At the TASK on r²SCAN geometries level, O-site-doped In2O3 (Ia-3) with [Se]/([Se] + [O]) = 2.08% (9.5×10²⁰ cm⁻³) (periodic charge-neutral doping, pristine r2SCAN lattice constants, SOC not included) (remark: not checked against measurements) shows a shift on doping of the lowest level into which the valence band edge splits of -0.066 eV, a spectral weight of the lowest level into which the valence band edge splits of 25 %, a shift on doping of the second-lowest level into which the valence band edge splits of 0.008 eV and a spectral weight of the second-lowest level into which the valence band edge splits of 60 %.
According to TASK on r²SCAN geometries, thallium-doped 3C-SiC (F-43m) with [Tl_C] = 7.6×10²⁰ cm⁻³ (1.56% of that sublattice) (periodic charge-neutral doping, pristine r2SCAN lattice constants, SOC not included) (remark: not checked against measurements) has a shift on doping of the lowest level into which the valence band edge splits (majority spin) of -0.121 eV, a spectral weight of the lowest level into which the valence band edge splits (majority spin) of 88 %, a shift on doping of the second-lowest level into which the valence band edge splits (majority spin) of 1.747 eV and a spectral weight of the second-lowest level into which the valence band edge splits (majority spin) of 8 %.
At the LAK on r²SCAN geometries level, CdTe (F-43m) with Sb on 6.25% of the Te sites (9.0×10²⁰ cm⁻³) (periodic array of neutral dopants, at the undoped r2SCAN+rVV10 lattice, no spin-orbit coupling) (remark: not checked against measurements) shows a shift on doping of the lowest level into which the valence band edge splits of -0.415 eV, a spectral weight of the lowest level into which the valence band edge splits of 17 %, a shift on doping of the second-lowest level into which the valence band edge splits of 0.238 eV and a spectral weight of the second-lowest level into which the valence band edge splits of 82 %.
At the DFT (r2SCAN) level, the F-43m BAs host with zinc incorporated at 1.56% of the boron lattice positions (5.7×10²⁰ cm⁻³) (periodic charge-neutral doping, pristine r2SCAN lattice constants, SOC not included) (remark: not checked against measurements) shows a shift on doping of the lowest level into which the valence band edge splits of -0.603 eV, a spectral weight of the lowest level into which the valence band edge splits of 15 %, a shift on doping of the second-lowest level into which the valence band edge splits of 0.168 eV and a spectral weight of the second-lowest level into which the valence band edge splits of 83 %.
At the LAK on r²SCAN geometries level, the F-43m ZnSe host with copper incorporated at 3.12% of the zinc lattice positions (6.9×10²⁰ cm⁻³) (periodic charge-neutral doping, pristine r2SCAN lattice constants, SOC not included) (remark: not checked against measurements; its carriers are neither clearly free nor bound; the valence band edge is ill-defined) shows a shift on doping of the lowest level into which the valence band edge splits (minority spin) of -0.285 eV, a spectral weight of the lowest level into which the valence band edge splits (minority spin) of 35 %, a shift on doping of the second-lowest level into which the valence band edge splits (minority spin) of 0.275 eV and a spectral weight of the second-lowest level into which the valence band edge splits (minority spin) of 64 %.
At the DFT (r2SCAN) level, InGaZnO4 (space group R3m) doped with 3.1×10²¹ cm⁻³ Sb on 25% of the Ga sites (crystalline, Ga and Zn in distinct layers, ordered neutral dopants, lattice constants fixed at pristine r2SCAN values, dopant site symmetry m, SOC neglected) (remark: not checked against measurements) shows a shift on doping of the lowest level into which the valence band edge splits of -0.143 eV, a spectral weight of the lowest level into which the valence band edge splits of 7 %, a shift on doping of the second-lowest level into which the valence band edge splits of -0.068 eV, a spectral weight of the second-lowest level into which the valence band edge splits of 36 %, a shift on doping of the third-lowest level into which the valence band edge splits of -0.002 eV and a spectral weight of the third-lowest level into which the valence band edge splits of 43 %.
At the LAK on r²SCAN geometries level, O-site-doped In2O3 (Ia-3) with [Cl]/([Cl] + [O]) = 1.04% (4.8×10²⁰ cm⁻³) (periodic charge-neutral doping, pristine r2SCAN lattice constants, SOC not included) (remark: not checked against measurements) shows a shift on doping of the lowest level into which the valence band edge splits of -0.137 eV, a spectral weight of the lowest level into which the valence band edge splits of 11 %, a shift on doping of the second-lowest level into which the valence band edge splits of -0.003 eV and a spectral weight of the second-lowest level into which the valence band edge splits of 87 %.
At the DFT (r2SCAN) level, crystalline silicon (Fd-3m) with 2.3×10²⁰ cm⁻³ of nitrogen impurities occupying 0.463% of the lattice sites (ordered doping, neutral 3m-symmetry centers, lattice parameters constrained to undoped r2SCAN values, excluding spin-orbit coupling) (remark: not checked against measurements; another form is close in energy, and other methods may prefer it) shows a shift on doping of the lowest level into which the valence band edge splits (majority spin) of -0.022 eV, a spectral weight of the lowest level into which the valence band edge splits (majority spin) of 64 %, a shift on doping of the second-lowest level into which the valence band edge splits (majority spin) of 0.050 eV and a spectral weight of the second-lowest level into which the valence band edge splits (majority spin) of 29 %.
At the DFT (r2SCAN) level, C2/m β-Ga2O3 with 5.56% Se-for-O substitution (3.2×10²¹ dopants per cm³) (periodic array of neutral dopants, site next to 3 Ga (1 tetrahedral), undoped r2SCAN lattice, no SOC) (remark: not checked against measurements; the valence band edge is ill-defined) shows a shift on doping of the lowest level into which the valence band edge splits of -0.219 eV, a spectral weight of the lowest level into which the valence band edge splits of 57 %, a shift on doping of the second-lowest level into which the valence band edge splits of 0.997 eV and a spectral weight of the second-lowest level into which the valence band edge splits of 26 %.
According to TASK on r²SCAN geometries, ZnO (P63mc) with La on 1.39% of the Zn sites (5.9×10²⁰ cm⁻³) (periodic array of neutral dopants, at the undoped r2SCAN lattice, no spin-orbit coupling) (remark: not checked against measurements) has a shift on doping of the lowest level into which the valence band edge splits of -0.257 eV, a spectral weight of the lowest level into which the valence band edge splits of 10 %, a shift on doping of the second-lowest level into which the valence band edge splits of 0.026 eV and a spectral weight of the second-lowest level into which the valence band edge splits of 85 %.
According to TASK on r²SCAN geometries, hexagonal InN (P63mc) with Ge substituting for 6.25% of the In atoms (2.0×10²¹ cm⁻³) (periodic charge-neutral doping, pristine r2SCAN lattice constants, SOC not included) (remark: not checked against measurements) has a shift on doping of the lowest level into which the valence band edge splits of -0.606 eV, a spectral weight of the lowest level into which the valence band edge splits of 8 %, a shift on doping of the second-lowest level into which the valence band edge splits of -0.044 eV and a spectral weight of the second-lowest level into which the valence band edge splits of 84 %.
According to HSE06 on r²SCAN geometries, cubic BN (F-43m) containing 5.3×10²¹ cm⁻³ substitutional C on B sites (6.25% site fraction) (ordered doping, neutral 3m-symmetry centers, lattice parameters constrained to undoped r2SCAN values, excluding spin-orbit coupling) (remark: not checked against measurements; the valence band edge is ill-defined) has a shift on doping of the lowest level into which the valence band edge splits (minority spin) of -1.313 eV, a spectral weight of the lowest level into which the valence band edge splits (minority spin) of 9 %, a shift on doping of the second-lowest level into which the valence band edge splits (minority spin) of -0.139 eV, a spectral weight of the second-lowest level into which the valence band edge splits (minority spin) of 64 %, a shift on doping of the third-lowest level into which the valence band edge splits (minority spin) of 0.795 eV and a spectral weight of the third-lowest level into which the valence band edge splits (minority spin) of 23 %.